Au3Ag7Sn in P3m1, neutral Sn interstitial, 33-atom cell
functional: r2SCAN
average DOS within approximately ±0.4 eV of the Fermi level: 0.278 states/eV per atom

Sr2OsH6 in Fm-3m, cubic, neutral Os-site vacancy, 72-site supercell, all Δμ = 0 relative to the elemental phases
functional: r2SCAN
formation energy: 6.65 eV

ordered Ga0.4Al0.6P in R3m, rhombohedral
functional: HSEsol
calculated minimum direct band gap: 2.819 eV

bcc Cr, substitutional Sb, 1 out of 32
functional: MS-B86bl
average DOS within approximately ±0.4 eV of the Fermi level: 0.654 states/eV per atom

Sc3ZrSn2N2 in P3m1, trigonal
functional: PBEsol
average DOS within approximately ±0.4 eV of the Fermi level: 0.385 states/eV per atom

BaCoF6 in R-3m, rhombohedral
functional: r²SCAN+rVV10
enthalpy of formation: -2.85 eV per atom

YLuO3 in R-3, rhombohedral, (10-11) facet, 9.3 Å slab
functional: HSE06
mean nearest-neighbour (NN) spacing: 2.128 angstrom
film thickness (nucleus to nucleus): 8.655 angstrom
min. internuclear distance: 2.054 angstrom

YPdZn in P-62m, (10-10) surface, 6.2 Å film
functional: r2SCAN
γ_surf: 1.41 J m⁻²